Calculated properties

formula  system  theory  remark  result
amorphous HfO2 network  reaction Hf-O + H2O → Hf-OH + H-O of one molecule with one Hf-O bond, at one 2.21 Å bond picked as typical, with the attacked Hf bonded to 6 O, and the leaving O to 4 Hf at angles of 92°, 97° and 121° to the bond, in the product  r2SCAN+rVV10  a learned potential made the glass; other bonds change too  Hf(attacked)–O(leaving) distance 3.16 angstrom; Hf···O separation of the attacked centre and the guest molecule's O 2.25 angstrom; r(O_mol···H_transferred) 1.37 angstrom; distance between the leaving-group oxygen and the transferring hydrogen 1.04 angstrom
amorphous HfSiO4 network  reaction Hf-O + NH3 → Hf-NH2 + H-O of one molecule with one Hf-O bond, final state of the reaction at one typical site: 2.16 Å bond, attacked Hf with 7 O neighbors, leaving O with 3 Hf neighbors, angles to the bond 90° and 147°  r2SCAN+rVV10  a learned potential made the glass; other bonds change too; the attacked bond doesn't fully break  Hf(attacked)–O(leaving) distance 2.28 angstrom; Hf···N separation of the attacked centre and the guest molecule's N 2.45 angstrom; r(N_mol···H_transferred) 2.56 angstrom; distance between the leaving-group oxygen and the transferring hydrogen 0.97 angstrom
amorphous Hf2Si2O5N2 network  reaction Hf-O + HF → Hf-F + H-O of one molecule with one Hf-O bond, at one 1.96 Å bond picked for a low product, with the attacked Hf bonded to 6 O, and the leaving O to 2 Hf at an angle of 147° to the bond, in the product  r2SCAN+rVV10  a learned potential made the glass; other bonds change too; the molecule splits at another bond first; the attacked bond doesn't fully break  Hf(attacked)–O(leaving) distance 2.29 angstrom; Hf···F separation of the attacked centre and the guest molecule's F 2.14 angstrom; r(F_mol···H_transferred) 3.86 angstrom; distance between the leaving-group oxygen and the transferring hydrogen 1.01 angstrom